At the r2SCAN meta-GGA level, FeRu$_{2}$Ni$_{2}$Cu in C2, No. 5 (remark: not the ground state; doubtful) shows an alloy formation enthalpy from the C2 parent compounds Ru$_{3}$Ni$_{2}$Cu and Fe$_{3}$Ni$_{2}$Cu of 62.90 meV/atom.
At the DFT (PBEsol) level, the neutral iodine vacancy (2-fold site) in Zr$_{6}$CI$_{12}$ in R$\bar{3}$, No. 148 (calculated in a cell of 38 atoms) shows a theoretical energy of the lowest unoccupied state relative to the highest occupied state of 0.292 eV.
At the r2SCAN meta-GGA level, the (110) surface of PtAuAg2 in Pmm2 (6.9 Å film) shows a surface energy σ of 1.1 J/m2.
According to PBEsol+D3(BJ), the (110) surface of In2SeS in Pmn21 (7.6 Å film) has an ionization potential (IP) of 5.6 eV.